Calculated properties

| formula | symmetry | system | functional | remark | result | observed |
|---|---|---|---|---|---|---|
| tetragonal Na₂LiInP₂ | P-4m2 | - | PET-OMAD-S (machine-learned potential) | - | compression modulus 39 GPa | - |
| SnGeSi2O8 | P3 | +2.4% biaxial strain in the (0001) plane | PBE+D3 | - | volume per atom 18.5 Å³/atom | - |
| SnSiGe2O8 | C2/m | C2/m order with 33% unlike pairs | MACE-MPA-0 (machine-learned potential) | - | ΔE_f -1.97 eV per atom | - |
| tetragonal ordered Mg₀.₂₅Cd₀.₅Zn₀.₂₅Te | I-4 | under biaxial strain of -1% in the (001) plane | PET-OMat-S (machine-learned potential) | - | volume per atom 33.8 Å³/atom | - |
| tetragonal MnFeCo₆ | P4/mmm | under biaxial strain of -0.8% in the (110) plane | MEAM (force field) | - | volume per atom 11.1 Å³/atom | - |
| cubic Li₂AgPd | Fm-3m | - | GGA-PBE | doubtful | average Fermi velocity 9.415 10⁵ m/s | - |
| trigonal WNb₂C₃ | P-3m1 | - | GGA-PBE | - | volume per atom 11.0 Å³/atom | - |
| hexagonal ZrSi | P6₃/mmc | - | PBE+D2 | - | ΔE_f -0.12 eV per atom | ZrSi (phase not stated): formation enthalpy -35.3 kcal/mol (298 K) |
| orthorhombic ordered Si₀.₅Sn₀.₅ | Pmma | under biaxial strain of -1.5% in the (001) plane | GGA-PBE | without LO-TO splitting | highest optical phonon frequency at Γ 400 cm⁻¹ | - |
| orthorhombic Pb₂TiSnO₆ | Pmm2 | under biaxial strain of -2.4% in the (001) plane | GGA-PBEsol | - | cell length a 3.902 Å; cell length b 7.738 Å; unit-cell edge length c 4.413 Å; crystal density 8.438 g cm⁻³; average nearest-neighbor distance 2.033 Å; shortest O–neighbor distance in the first coordination shell 1.749 Å | - |
| 1T-SnSSe | - | - | PET-MAD-S 1.6+D3(BJ) (machine-learned potential) | - | volume per atom 24.4 Å³/atom | - |
| Cs2HgS2 | Pbam | - | GGA-PBEsol | - | frequency of the lowest Γ-point optical mode (negative values denote imaginary frequencies) 31.52 cm⁻¹; average high-frequency dielectric constant 3.971; n_avg (long-wavelength limit, mean over directions) 1.993 | - |